First-principles data

Compound; Symmetry; Case; Method; Remark; Formation energy E_f [eV]
NiCu2Al2; R3m, no. 160; neutral aluminum-on-copper antisite defect (Al_Cu) (next to 3 Al, 6 Cu and 3 Ni), 35-atom cell, from the pure elements; PET-MAD-S 1.6 (machine-learned potential); -; -0.75
In8Te4Se3S; Pm, no. 6; neutral indium vacancy (V_In) (site 6 of 8), 32-atom cell, from the pure elements; DFT-LDA; doubtful: it includes the strain energy of another functional's geometry; 3.06
LaScGe2O7; C2, no. 5; neutral oxygen interstitial (O_i), 33-atom cell, from the pure elements; r2SCAN meta-GGA; -; 1.35
K2Mn3S4; P2/c, no. 13; neutral sulfur vacancy (V_S) (site 2 of 2), 36-atom cell, from the pure elements; HSE06 hybrid DFT; "not the ground state; doubtful: it includes the strain energy of another functional's geometry"; 3.68
V3FeGaSe8; R3m, no. 160; neutral selenium vacancy (Vac_Se) (next to 1 Fe and 2 V), 26-atom cell, from the pure elements; DFT (PBEsol); -; 3.19
InGa2AlSb4; P-42m, no. 111; neutral indium vacancy (V_In), 32-atom cell, from the pure elements; r²SCAN+D4; -; 2.80
TiTaCN; R3m, no. 160; neutral carbon vacancy (V_C), 28-atom cell, from the pure elements; rSCAN; doubtful: it includes the strain energy of another functional's geometry; 1.61
Pd2In; C2/m, no. 12; neutral boron at an interstitial site (B_i), 36-atom cell, Pd-rich; r²SCAN+D3(BJ); doubtful: it includes the strain energy of another functional's geometry; 0.88
MnCr2TeO8; Cmmm, no. 65; neutral oxygen vacancy (V_O) (next to 2 Cr and 1 Te), 24-atom cell, from the pure elements; BLYP; "not the ground state; doubtful: it includes the strain energy of another functional's geometry"; 2.57
NiAuTe4; P2/m, no. 10; neutral hydrogen at an interstitial site (H_i), 24-atom cell, from the pure elements; HSE06 hybrid DFT; doubtful: it includes the strain energy of another functional's geometry; 0.61
Sc2RhGeSi; C2/m, no. 12; neutral germanium vacancy (V_Ge), 30-atom cell, from the pure elements; PET-OMat-S (machine-learned potential); -; 2.75
Zr4InTe8; R-3m; neutral Te vacancy (3-fold site), 26-atom cell, from the pure elements; r2SCAN meta-GGA; -; 2.93
Mg2Cd3S5; R3m, no. 160; neutral sulfur vacancy (V_S) (site 4 of 5), 30-atom cell, from the pure elements; PET-OMat-S (machine-learned potential); -; 2.94
La2CoZnBi; P4/mmm, no. 123; neutral hydrogen at an interstitial site (H_i), 30-atom cell, from the pure elements; DFT (PBEsol); -; 0.18
Sc4PSe2S; P2/m; neutral Se-on-P antisite, 32-atom cell, from the pure elements; r²SCAN+rVV10; -; 0.21
LiAcSbH; P3m1; neutral Sb vacancy, 32-atom cell, from the pure elements; DFT (PBEsol); -; 3.70
Al4PAsSb2; R3m, no. 160; neutral aluminum-on-antimony antisite defect (Al_Sb) (site 2 of 2), 32-atom cell, from the pure elements; TPSS; doubtful: it includes the strain energy of another functional's geometry; 1.92
Ti5Ru8Al3; P2/m, no. 10; neutral titanium vacancy (V_Ti) (next to 1 Al, 8 Ru and 5 Ti), 32-atom cell, from the pure elements; SG4; doubtful: it includes the strain energy of another functional's geometry; 5.32
Ti3Nb2Al2C3; R-3m, no. 166; neutral aluminum vacancy (V_Al), 40-atom cell, from the pure elements; r²SCAN+D3(BJ)-ATM; -; 3.49
Sr3La4O9; R3, no. 146; neutral strontium-on-lanthanum antisite defect (Sr_La) (site 2 of 4), 32-atom cell, from the pure elements; r²SCAN+D4; -; 3.89
Nb2Sn2S7Se; P3m1, no. 156; neutral sulfur vacancy (V_S) (site 6 of 7), 36-atom cell, from the pure elements; vdW-DF2; doubtful: it includes the strain energy of another functional's geometry; 2.48
Zr2PdZn2; P4/mbm, no. 127; neutral hydrogen at an interstitial site (H_i), 30-atom cell, from the pure elements; DFT (PBEsol); -; -0.71
Nb2Ga3Al3; P-4m2, no. 115; neutral gallium vacancy (V_Ga) (site 3 of 3), 32-atom cell, from the pure elements; rSCAN; doubtful: it includes the strain energy of another functional's geometry; 2.34
Al2C; P63/mmc, no. 194; neutral carbon vacancy (V_C), 54-atom cell, C-rich; MACE-MPA-0 (machine-learned potential); -; 1.36